Calculated properties

With PBE+D3, we obtain for LaAlO3 [Imma] a calculated Eg^dir of 3.809 eV. Experimentally, LaAlO3 (perovskite, R-3c) has a band gap of 5.6 eV.

Calculations on HfO₈Si₂Sn [I-4m2] with DFT-HSE06 yield a calculated band gap of 4.65 eV.

Calculations on GePbSi₄ [Imm2] with PET-MAD-S 1.6 (machine-learned potential) yield a Voigt–Reuss–Hill shear modulus of 39.39 GPa, a Hill-averaged Young's modulus of 99.23 GPa, a Voigt-Reuss-Hill Poisson ratio ν_VRH of 0.260, a longitudinal wave speed cL in a polycrystal of 5.142 km s⁻¹, a vt (polycrystal) of 2.930 km s⁻¹ and a θD^el of 337.8 K.

Calculations on BN₂Sc [P3m1] (on the lattice of AlBN2) with DFT-PBE yield an average high-frequency dielectric constant of 8.269.

With DFT-PBEsol, we obtain for MAX-phase AlNTi₂ (-1% biaxial strain in the (0001) plane) an a-axis length of 2.935 Å, a c-axis lattice parameter of 13.61 Å, a D_calc of 4.474 g/cm3, a mean nearest-neighbour (NN) spacing of 2.243 Å, a distance from nitrogen to the closest atom in its first coordination shell of 2.054 Å and a largest N–ligand distance in the first coordination shell of 2.054 Å. In the lab, unstrained AlNTi2 (hexagonal H phase, P63/mmc) shows a = 2.991 Å and a density of 4.31 g/cm³ (298 K, calculated from lattice parameters).

Calculations on Co₂In₆LaNi [Pmmn] with DFT-PBE yield a maximum site-projected spin moment of 1.080 μ_B.

With DFT-PBEsol, we obtain for AlBN₂ [P-4m2] (+2% biaxial strain in the (100) plane) an electron band mass of 0.42 m0.

With DFT-PBEsol, we obtain for CoHfNiSi₂ [I-4m2] an a-axis length of 3.688 Å, a c-axis lattice parameter of 9.630 Å, a D_calc of 8.933 g/cm3 and a mean nearest-neighbour (NN) spacing of 2.356 Å.